PBEsol ΔSCF on r²SCAN+rVV10 geometries gives an O atom (in a molecule with no bond to the surface; bonded to H and C; donating an H bond to O) of intact adsorbed hexafluoroacetylacetone (enol) on CH3-functionalized a-SiO2 with 4.1 Si-CH3 sites per nm² (adsorption density 0.69 nm⁻²) (remark: its lab check passed, but had no case like this; one small patch, and a learned potential made the glass; at best metastable, as a reacted form is lower) a core-level O 1s binding energy (from the vacuum level of the adsorbate-free surface, calibrated to one measured line) of 539.03 eV and a core-level O 1s binding-energy shift (relative to the substrate's own line) of 1.73 eV.